{"compound": "AlMe3 adsorbed on β-Si3N4(10-10) with 4.5 NH2 and 4.5 NH per nm²", "system": "non-dissociative adsorption, θ = 0.76 nm⁻²", "method": "r²SCAN+rVV10", "min. d(Al–N), adsorbate Al to surface N [Å]": 2.03, "largest Al-C bond length change upon adsorption [Å]": 0.056}
{"compound": "AlCl3 on clean ZrN(100)", "system": "non-dissociative adsorption, θ = 0.73 nm⁻²", "method": "rev-vdW-DF2", "min. d(Al–N), adsorbate Al to surface N [Å]": 1.86}